DFT-PBEsol predicts that a neutral La antisite on the Y site in B4C4LaY (P4/m, No. 83) (40-atom host supercell, chemical potentials taken from the elemental phases) has a formation energy of 0.12 eV.
DFT (LDA) gives a neutral Te vacancy (site 2 of 6) in BiSb3Te6 (P1) (30-atom cell, from the pure elements) (remark: doubtful: it includes the strain energy of another functional's geometry) a formation energy of 1.64 eV.